| crystal | symmetry | theory | remark | mixing enthalpy with respect to I41md NbN and I41md TaN [meV atom⁻¹] |
|---|---|---|---|---|
| Ta₃NbN₄ | C2 | LDA (VWN) | doubtful: it includes the strain energy of another functional's geometry | -2.330 |